Computed values

SrTiO3 in the cubic Pm-3m structure with 6.25% of the Sr atoms replaced by Ce (1.0×10²¹ cm⁻³), periodic array of neutral dopants, at the undoped r2SCAN lattice, no spin-orbit coupling / r²SCAN (remark: not checked against measurements; forms that distort the whole host were lower) / mean energy of the second-lowest minority-spin Ce f level in the conduction band (above the valence band edge): 4.93 eV / bottom of the second-lowest minority-spin Ce f level in the conduction band (above the valence band edge): 4.92 eV / top of the second-lowest minority-spin Ce f level in the conduction band (above the valence band edge): 4.94 eV / filling of the second-lowest minority-spin Ce f level in the conduction band: 0.0 % / share on Ce of the second-lowest minority-spin Ce f level in the conduction band: 90 %